crystal; case; theory; remark; result
amorphous In-Ga-Zn oxide (In:Ga:Zn = 1:4:1); random O atom, defect-free; r2SCAN with half a core hole; "such values missed their lab check; a learned potential made the glass"; "centroid of the O K-edge absorption (over 528 to 548 eV, with 1 eV broadening, calibrated to ZnO's measured peak, highest of 64 sites) 539.91 eV; scatter (1σ) of the centroid of the O K-edge absorption (over 64 sites) 0.27 eV; centroid of the O K-edge absorption (over 528 to 548 eV, with 1 eV broadening, calibrated to ZnO's measured peak, mean over the 12 sites where it's bonded to 2 Ga and 1 Zn) 539.17 eV; centroid of the O K-edge absorption (over 528 to 548 eV, with 1 eV broadening, calibrated to ZnO's measured peak, mean over the 14 sites where it's bonded to 3 Ga) 539.35 eV; centroid of the O K-edge absorption (over 528 to 548 eV, with 1 eV broadening, calibrated to ZnO's measured peak, mean over the 3 sites where it's bonded to 3 Ga and 1 Zn) 539.20 eV; centroid of the O K-edge absorption (over 528 to 548 eV, with 1 eV broadening, calibrated to ZnO's measured peak, mean over the 15 sites where it's bonded to 1 In and 2 Ga) 539.04 eV"
amorphous phase of In-Ga-Zn-O with 1:1:4 cation stoichiometry; random O atom, pristine; r2SCAN with half a core hole; "such values missed their lab check; a learned potential made the glass"; "centroid of the O K-edge absorption (over 528 to 548 eV, with 1 eV broadening, calibrated to ZnO's measured peak, mean over 48 sites) 538.84 eV; centroid of the O K-edge absorption (over 528 to 548 eV, with 1 eV broadening, calibrated to ZnO's measured peak, lowest of 48 sites) 537.53 eV; centroid of the O K-edge absorption (over 528 to 548 eV, with 1 eV broadening, calibrated to ZnO's measured peak, highest of 48 sites) 539.37 eV; scatter (1σ) of the centroid of the O K-edge absorption (over 48 sites) 0.33 eV; centroid of the O K-edge absorption (over 528 to 548 eV, with 1 eV broadening, calibrated to ZnO's measured peak, mean over the 3 sites where it's bonded to 2 Ga and 1 Zn) 538.92 eV"